Computed values

We ran HSE06 on UAsS (space group I4/mmm) (remark: doubtful) and found that its heat of formation is -1.62 eV per atom.
We ran MACE-MPA-0 (machine-learned potential) on Y2CuAgSe4 (space group C2/m) (ordered C2/m structure with 100% unlike-atom pairs) and found that its heat of formation is -1.21 eV per atom.
We ran optB88-vdW on HfNi4Zn2Ge (space group P4/mmm) and found that its heat of formation is -0.34 eV per atom.
We ran MACE-MPA-0 (machine-learned potential) on ZrWGe (space group P4/nmm) and found that its heat of formation is -0.47 eV per atom.
We ran r2SCAN-L on Sn3S2Se2Te2 (space group P-3m1) (P3m1 order with 17% unlike pairs) (remark: doubtful: it includes the strain energy of another functional's geometry) and found that its heat of formation is -0.29 eV per atom.
When VSn2Pt2S10 (space group P-3m1) is calculated with SevenNet-0 (machine-learned potential) (remark: doubtful: it includes the strain energy of another functional's geometry), the heat of formation is -0.41 eV per atom.
We ran PBEsol on VMoSi (space group Pnma) and found that its heat of formation is -0.35 eV per atom.
We ran SCAN on SrRh2SiGe (space group Cm) (remark: doubtful: it includes the strain energy of another functional's geometry) and found that its heat of formation is -0.96 eV per atom.
We ran PET-OMat-S (machine-learned potential) on TaWSi3C5 (space group P3m1) and found that its heat of formation is 0.05 eV per atom.
We ran PBEsol on MnCu2Sb (space group Fm-3m) and found that its heat of formation is 0.25 eV per atom.
When Ca3Cd2As4 (space group C2/m) is calculated with r2SCAN+SOC (remark: doubtful: it includes the strain energy of another functional's geometry), the heat of formation is -0.95 eV per atom.
We ran LDA on MgSnSi2O7 (space group C2) (remark: doubtful: it includes the strain energy of another functional's geometry) and found that its heat of formation is -2.84 eV per atom.
When B2Al3NP4 (space group R3m) is calculated with r2SCAN, the heat of formation is -0.49 eV per atom.
We ran r2SCAN on PbCdSTe (space group R3m) and found that its heat of formation is -0.54 eV per atom.
When Ni3Fe4 (space group I4/mmm) is calculated with r2SCAN (remark: doubtful: it includes the strain energy of another functional's geometry), the heat of formation is -0.01 eV per atom.
When CaFeCoSiGe (space group P4mm) is calculated with MACE-MPA-0 (machine-learned potential), the heat of formation is -0.45 eV per atom.